{"formula": "amorphous InGaZnO_x (In/Ga/Zn molar ratio 1/4/1)", "case": "O atom (neighbours Ga at 1.83 Å (which has 4 O), Ga at 1.86 Å (3 O), In at 2.21 Å (6 O); 2.3 Å from the defect) at an O vacancy (charge 0; the missing O was bonded to 3 Ga; nearest metals Ga at 1.6 Å, Ga at 1.7 Å, Ga at 2.4 Å, Ga at 2.8 Å and Ga at 3.2 Å)", "xc": "DFT (r2SCAN)", "remark": "not checked against measurements; a learned potential made the glass; with the core hole its sign may differ", "initial-state O 1s binding-energy shift (relative to its element's mean in the defect-free film) [eV]": 0.16, "initial-state O 1s binding-energy shift (relative to the same atom without the defect) [eV]": 0.35}
{"formula": "unsupported ultrathin film of alpha-phase Ga2O3 (corundum, R-3c) consisting of 4 cation layers parallel to (11-20)", "case": "pristine surface, indexed using lattice parameters 5.0, 5.0 and 13.4 Å", "xc": "one-shot HSE06 on r²SCAN+rVV10 orbitals and geometries", "remark": "this method missed its lab check; it may have no barrier to the lower form; only metastable; the k-mesh can miss a band edge", "ionisation energy (from the bulk band edge, face with the higher vacuum level) [eV]": 9.42, "ionisation energy (from the bulk band edge, face with the lower vacuum level) [eV]": 9.13}
{"formula": "dissociative electron ionisation of an isolated AgCl(PH3) molecule into AgCl⁺, neutral PH3 and 2 outgoing electrons", "xc": "ωB97M-V//ωB97X-D3(BJ)", "remark": "not checked against measurements", "thermochemical threshold energy at 0 K [eV]": 11.08}
{"formula": "H/Ru(0001)", "case": "least strongly bound atom of the H adlayer (10.5 nm⁻², 6 per cell), lowest-energy site, other adatoms remaining on the surface", "xc": "rev-vdW-DF2", "remark": "metastable, as a structure with another adatom moved lies lower", "largest displacement of a host atom (in the cell, from all its H atoms together) [Å]": 0.05, "strain energy of the host lattice (in the cell, from all its H atoms together) [eV]": 0.07}
{"formula": "[Fe(C2H3O3)(H2O)4]2+ in water", "case": "octahedral, sextet, ligand bound by 1 alcohol O and 1 carboxyl O, protonated at carboxyl O; ligand, in any protonation state: glycolate", "xc": "ωB97M-V/SMD//B3LYP-D4 with no outer waters", "Wiberg bond order from Fe to the ligand's alcohol O": 0.70, "Wiberg bond order from Fe to the ligand's carboxyl O": 0.20, "lowest Wiberg bond order from Fe to water": 0.19, "highest Wiberg bond order from Fe to water": 0.23}
{"formula": "wurtzite Al0.67Sc0.33N with Ga on 8.33% of the cation sites", "case": "(0001) film at -3% biaxial strain, one quasi-random Al28Sc16Ga4N48 cell, uniform polarization reversal through the layered hexagonal structure", "xc": "r²SCAN+rVV10", "volume per cation site (at the transition state) [Å³]": 20.51, "c/a ratio (at the transition state)": 1.490, "theoretical band gap (at the transition state) [eV]": 2.11}
{"formula": "polar orthorhombic (Pca21) ZrO2 with Zn on 3.12% of the cation sites and compensating vacancies on 1.56% of the O sites", "case": "stress-free, one quasi-random Zr31ZnO63 cell", "xc": "DFT-PBEsol", "remark": "not checked against measurements", "lattice constant a [Å]": 5.251, "lattice constant b [Å]": 5.049, "lattice constant c [Å]": 5.083}
{"formula": "amorphous HfSiO4", "case": "one Ar atom, at one cell's bottleneck, in a ring of 4 Hf, 2 Si and 6 O atoms, centred 2.01 Å from the nearest atom of the undisturbed glass, closest contact Ar to O 2.61 Å", "xc": "r²SCAN+rVV10", "remark": "a learned potential made the glass; the top is approximate, as no saddle converged", "length of the hop over the barrier [Å]": 5.1, "largest net move of an atom of the glass in the hop over the barrier [Å]": 0.3, "barrier of that single hop from its shallower side (at coarser settings) [eV]": 0.80, "barrier of that single hop from its deeper side (at coarser settings) [eV]": 1.15}
{"formula": "2×1-reconstructed Si(001), otherwise H-terminated", "case": "reaction SiH2CH3* → SiH* + CH4(g) (elimination from an adsorbed fragment; the group's CH3 leaves with one of its own H atoms) at the two atoms of one dimer (Ge-SiH2CH3 and Ge-H), surface supercell of 2.36 nm²", "xc": "HSE06-D3(BJ)//r²SCAN+rVV10", "remark": "not checked against measurements", "reaction energy (to the separated products) [eV]": 1.73, "reaction energy (to the adsorbed products, before desorption) [eV]": 1.58, "desorption energy of the gaseous product [eV]": 0.15}
{"formula": "the reaction SiClI2* → SiI2* + Cl* on Si-terminated PtSi(011) (axes b < a < c)", "xc": "optB88-vdW//rev-vdW-DF2", "remark": "not checked against measurements; a bond is so stretched that an adsorbate may be little more than its pieces", "reaction energy (each species adsorbed separately) [eV]": -0.20}
{"formula": "bare Cu(111) vs. a-SiO2 (4.1 OH/nm²)", "case": "initial uptake of dichlorobis(cyclopentadienyl)hafnium with no inhibitor, precursor partial pressure 10 Pa", "xc": "transition-state theory on optB88-vdW//r²SCAN+rVV10 (no better than guessing on published processes)", "remark": "r2SCAN+rVV10 missed its lab check on sticking probabilities; first steps on ideal surfaces, not a film's selectivity; one patch of a glass that a learned potential made; the limits are for a further step that takes 1 s or no time; the reference surface relaxed to a lower form; the slab has a lower form; this approach missed its lab check on selectivity; uptake on Cu(111) may be too high; uptake on SiO2 may be too low", "lower limit of log10 of the uptake rate on Cu(111) over that on SiO2 (150 °C)": -9.2, "lower limit of log10 of the uptake rate on Cu(111) over that on SiO2 (250 °C)": -8.5, "lower limit of log10 of the uptake rate on Cu(111) over that on SiO2 (350 °C)": -7.0, "upper limit of log10 of the uptake rate on Cu(111) over that on SiO2 (150 °C)": -0.9, "upper limit of log10 of the uptake rate on Cu(111) over that on SiO2 (250 °C)": -0.4, "upper limit of log10 of the uptake rate on Cu(111) over that on SiO2 (350 °C)": 0.0}
{"formula": "amorphous WO3 with 4.1 OH per nm² (a model of tungsten's native oxide), carrying the product of Mo(CO)6 → Mo(CO)5* + CO", "case": "reaction Mo(CO)5* + H2 → Mo(CO)5(H2) (which leaves the surface), supercell area of 1.46 nm²", "xc": "r²SCAN+rVV10", "remark": "not checked against measurements; one patch of a glass that a learned potential made; the precursor's own reaction is doubtful", "activation barrier (from the adsorbed state) [eV]": 0.57, "transition-state energy (relative to the separated reactants) [eV]": 0.47, "reaction energy (from the separated reactants to the adsorbed products) [eV]": -0.02, "reaction energy (from the separated reactants to the separated products) [eV]": 0.58, "desorption energy of the gaseous product [eV]": 0.60}
{"formula": "surface step AlH(CH3)2F* + RhF5* → Rh(CH3)F5* + AlH(CH3)F* on the Al/Rh-terminated (110) face of RhAl", "xc": "optB88-vdW//rev-vdW-DF2", "remark": "the same calculation in rev-vdW-DF2 missed its lab check; a pose with a barely broken bond is lower; only an estimate, as no saddle converged", "activation barrier from the separately adsorbed reactants [eV]": 1.04}
{"formula": "α-cristobalite SiO2(101) with 4.9 single silanols per nm²", "case": "O atom (in C8H14HfNO; bonded to C and Hf; accepting an H bond from O) of the adsorbed product of the step O-Hf(C5H5)(NMe2)2* + MeOH → O-Hf(C5H5)(NMe2)(OMe)* + HNMe2 (earlier: HfCp(NMe2)3 binds at O-H and loses NMe2 as HNMe2), coverage 0.61 per nm²", "xc": "r²SCAN ΔSCF on r²SCAN+rVV10 geometries", "remark": "not checked against measurements; the product may have lower forms", "core-level O 1s binding-energy shift (relative to O bonded to H and C in gaseous MeOH) [eV]": -1.82, "initial-state part of the O 1s shift (relative to O bonded to H and C in gaseous MeOH) [eV]": 0.60, "final-state (screening) part of the O 1s shift (relative to O bonded to H and C in gaseous MeOH) [eV]": -2.42}
{"formula": "elemental silicon (Si)", "case": "platinum at a substitutional site next to oxygen at an interstitial site, charge 0, atom: Si with 1 O at 1.62 Å, 1 Pt at 2.31 Å and 2 Si at 2.34 Å, 1.6 Å from the defect", "xc": "HSE06 ΔSCF on r²SCAN geometries", "remark": "such values missed their lab check; one k-point can split like atoms by about 0.3 eV; the frozen core may make Si's shifts 10 to 20% too large", "core-level Si 2p binding-energy shift (relative to the perfect crystal) [eV]": 0.68}
{"formula": "bare (110)-oriented molybdenum surface", "case": "C atom (bonded to O and W; one of 3 alike) of intact adsorbed W(CO)6, surface coverage 0.89 nm⁻²", "xc": "r²SCAN on r²SCAN+rVV10 geometries", "remark": "partly dissociated, with a bond stretched by over 18%", "Bader charge of C (ground state) [e]": 0.90, "Bader charge of C (with the core hole, counting its charge) [e]": 0.24, "adsorbate's gain of Bader electrons with the core hole (which overstates the charge transfer)": 0.93, "range of the initial-state C 1s shifts over the like atoms (highest less lowest) [eV]": 0.22}